At the r2SCAN level, TlLa2O2 (I4/mmm) shows a density of 7.22 g/cm³, an energy above competing phases of -23 meV/atom and a cohesive energy of 5.79 eV/atom.

According to HSE06, Pr4Th6H6Se15 (P-6) (remark: 4f levels left out) has a computed least direct gap of 1.71 eV.

According to r2SCAN, Hf2N2Po (P63/mmc) has a formation energy of -1.48 eV/atom.

According to r2SCAN, LaCuSb (P63/mmc) has a magnetic moment of 0.00 μB/atom.